{"formula": "InGaZnO4 (amorphous, quench rate = 3 K/ps)", "case": "O atom (neighbours Ga at 1.93 Å (which has 4 O), Ga at 1.98 Å (5 O), Zn at 2.06 Å (4 O), In at 2.33 Å (6 O); 2.44 Å from the defect) at an O vacancy (charge 0; the missing O was bonded to 1 In, 1 Ga and 2 Zn; nearest metals Zn at 1.4 Å, Zn at 1.7 Å, In at 2.3 Å, Ga at 2.7 Å and Ga at 3.1 Å)", "xc": "r²SCAN", "remark": "such values missed their lab check; a learned potential made the glass; includes a lasting rearrangement of the glass", "C_Q(¹⁷O) [MHz]": -3.39, "EFG tensor asymmetry": 0.60}